Computed values

indium tantalate (Pnc2) | RS-DDH | computed largest gap near EF: 5.518 eV | computed E_LUMO − E_HOMO: 5.518 eV
Sc3AgIn2 (P4/mmm), (110)-oriented surface, 9.5 Å thick | r²SCAN+SOC | workfunction: 3.86 eV
Mg2LaPd (Cmcm), aluminum dopant on a magnesium site (AlMg), sublattice concentration 1/12 | optPBE-vdW | ΔE_sub: -0.42 eV
Ag2CrO2, slab cut parallel to the (10-10) plane, t ≈ 10 Å, outermost Ag atoms replaced with Na | DFT-r2SCAN | workfunction: 3.06 eV